Calculated properties

In the lab, CsTaCl6 (phase not stated) shows a formation enthalpy of -1410 kJ/mol, or -1.8267 eV/atom (single crystal, 298 K). Calculations on CsTaCl6 (cesium hexachlorotantalate) (#186) with r2SCAN yield an E_f of -1.85 eV/atom.

Calculations on BaPbF4 (I41/amd) with r2SCAN yield an E_f of -3.37 eV/atom.

Calculations on CaMoN2 (#186) with r2SCAN yield an E_f of -1.05 eV/atom.

With HSE06, we obtain for Hf3GeO8 (P-43m) an E_f of -3.15 eV/atom.

Calculations on Li5CuAs2 (#51) with r2SCAN+rVV10 yield an E_f of -0.68 eV/atom.

Calculations on Sr2ThSe4 (#65) with HSEsol yield an E_f of -2.13 eV/atom.

Calculations on LaAuAl3 (I4mm) with r2SCAN yield an E_f of -0.72 eV/atom.

Experimentally, LiBH4 (Pnma) has a formation enthalpy of -190.8 kJ/mol, or -0.3296 eV/atom (298 K). With r2SCAN, we obtain for LiBH4 (I-42m) an E_f of -0.35 eV/atom.